Calculations on Bi$_{2}$SeSI$_{2}$ in Pm with r2SCAN+rVV10 yield a conduction-band mass along the layers of 0.22 m0, an n-type DOS effective mass of 0.38 m0, a CB effective density of states at 300 K of 5.9e+18 cm⁻³, an energy distance from the lowest conduction band to the next of 0.71 eV, an effective mass (holes) of 1.5 m0 and an in-plane hole mass of 1.5 m0.